Formula & System & Functional & Remark & Reaction energy of filling the O vacancy (negative if favourable) (from ½F2, charge 0 when empty and +1 when filled, Fermi level at the conduction band minimum) [eV] & Reaction energy of filling the O vacancy (negative if favourable) (from ½F2, charge +2 when empty and +1 when filled, Fermi level at the conduction band minimum) [eV] \\
\hline
fluorine incorporated in place of oxygen in a low-density amorphous InGaZnO4 network (mass density 4.75 g/cm³) & O site originally coordinated by three In atoms at 2.11, 2.14 and 2.26 Å & HSE06 (relaxed in HSE06) & a learned potential made the glass; not checked against measurements; one site in one model & -4.07 & -5.19 \\